According to DFT (r2SCAN), Al5O6(BO3) (Cmc2_1) has a separation between the STH level and the top of the valence band of 2.64 eV and a self-trapping energy of the hole polaron of 1.17 eV.
According to DFT (r2SCAN), Bi2Ge2O7 (C2/m) has a separation between the STH level and the top of the valence band of 1.06 eV and a self-trapping energy of the hole polaron of 0.25 eV.
According to DFT (r2SCAN), CdAl4O7 (C2/c) has a separation between the STH level and the top of the valence band of 2.39 eV and a self-trapping energy of the hole polaron of 0.89 eV.
According to DFT (r2SCAN), HfZr3O8 (P1) has a separation between the STH level and the top of the valence band of 1.48 eV, a self-trapping energy of the hole polaron of 0.47 eV and a STH level depth on oxygen of 1.48 eV.
At the DFT (r2SCAN) level, RbHfF5 (Cmce) shows a separation between the STH level and the top of the valence band of 5.46 eV and a self-trapping energy of the hole polaron of 2.223 eV.
At the DFT (r2SCAN) level, Na2Sn4O9 (P-3c1) shows a separation between the STH level and the top of the valence band of 1.75 eV, a self-trapping energy of the hole polaron of 0.72 eV and a STH level depth on oxygen of 1.75 eV.
At the DFT (r2SCAN) level, Ca2BiO2(AsO4) (Cmc21) shows a separation between the STH level and the top of the valence band of 1.24 eV and a self-trapping energy of the hole polaron of 0.529 eV.
According to DFT (r2SCAN), NdBO3 (Pnma) has a separation between the STH level and the top of the valence band of 1.82 eV and a self-trapping energy of the hole polaron of 0.596 eV.